Simulation summary

Compound	System	Functional	Remark	Result
Al(N(CH3)2)2(Me-amd) adsorbed on Al-terminated Ni2Al3(10-11)	Me-amd: N,N'-dimethylacetamidinate	detailed balance with unit sticking on rev-vdW-DF2	this method missed its lab check on binding energies	log10 of the desorption rate constant in s⁻¹ (200 °C) -10.4; log10 of the desorption rate constant in s⁻¹ (300 °C) -4.6; log10 of the desorption rate constant in s⁻¹ (400 °C) -0.5
Ge(111), with one H on each top Ge atom	etch step (*Ge)GeH(OH)2 → *GeH + Ge(OH)2(g) (Ge(OH)2 leaving), 1.25 nm² cell	r2SCAN+rVV10	-	zero-point correction to the activation barrier -0.07 eV; zero-point correction to the reaction energy (to the separated products) -0.04 eV